According to DFT (r2SCAN), NbNiMo4 in Cmmm (at the lattice parameters of NbWMo4) has a mean nearest-neighbour (NN) spacing of 2.708 Å and a mean bond length between the Ni site and its 8 nearest neighbours of 2.785 Å.
According to hybrid DFT (HSE06), Ga4Al2AsSb5 in C2 (+1% biaxial strain in the (001) plane, other dimensions held) has a mean nearest-neighbour (NN) spacing of 2.596 Å, a shortest Sb–neighbor distance in the first coordination shell of 2.650 Å and a maximum first-shell Sb–neighbour separation r_max of 2.687 Å.
At the hybrid DFT (HSE06) level, ZnTe (+3.6% shear, axes [110] and [001]) shows a mean nearest-neighbour (NN) spacing of 2.645 Å, a shortest Te–neighbor distance in the first coordination shell of 2.645 Å and a maximum first-shell Te–neighbour separation r_max of 2.678 Å.
According to DFT (r2SCAN), Mo4RhPt in F-43m (at the lattice parameters of Cr4RhPt) has a mean nearest-neighbour (NN) spacing of 2.487 Å and a mean bond length between the Mo site and its 6 nearest neighbours of 2.353 Å.
At the DFT (r2SCAN) level, LuCuO3 in Pbcm (+0.75% shear, axes [010] and [001]) shows a mean nearest-neighbour (NN) spacing of 1.907 Å, a shortest Lu–neighbor distance in the first coordination shell of 2.250 Å and a maximum first-shell Lu–neighbour separation r_max of 2.456 Å.
According to r2SCAN+D3(BJ), Y2SSe2 in R3m (at the lattice parameters of Bi2SSe2) has a mean nearest-neighbour (NN) spacing of 2.753 Å and a mean bond length between the Y site and its 6 nearest neighbours of 2.857 Å.
According to DFT (r2SCAN), CaLaFe4Si4 in P4/mmm (on the lattice of CaLaFe4Ge4) has a mean nearest-neighbour (NN) spacing of 2.467 Å and a mean bond length between the Si site and its 4 nearest neighbours of 2.253 Å.
According to hybrid DFT (HSE06), delafossite InAgO2 in R-3m (+2.25% shear strain between [1-100] and [11-20]) has a mean nearest-neighbour (NN) spacing of 2.105 Å, a shortest Ag–neighbor distance in the first coordination shell of 2.083 Å and a maximum first-shell Ag–neighbour separation r_max of 2.083 Å.
According to DFT (PBEsol), TiRuNi3Co3 in Amm2 (at the lattice parameters of TiRuNi3Al3) has a mean nearest-neighbour (NN) spacing of 2.477 Å and a mean bond length between the Co site and its 14 nearest neighbours of 2.697 Å.
According to DFT (PBEsol), Pt2NiAgCo8 in P2/m (uniaxially strained by +2% along [010], zero transverse strain) has a mean nearest-neighbour (NN) spacing of 2.461 Å, a shortest Ag–neighbor distance in the first coordination shell of 2.576 Å and a maximum first-shell Ag–neighbour separation r_max of 2.731 Å.
According to hybrid DFT (HSE06), alpha-Si3N4 (+5.4% shear, axes [0001] and [11-20]) has a mean nearest-neighbour (NN) spacing of 1.723 Å, a shortest Si–neighbor distance in the first coordination shell of 1.704 Å and a maximum first-shell Si–neighbour separation r_max of 1.759 Å.
At the r2SCAN+D3(BJ) level, TiOCl in Pmmn (-2.25% uniaxial strain along [010], other dimensions held) shows a mean nearest-neighbour (NN) spacing of 2.102 Å, a shortest Ti–neighbor distance in the first coordination shell of 1.954 Å and a maximum first-shell Ti–neighbour separation r_max of 2.093 Å.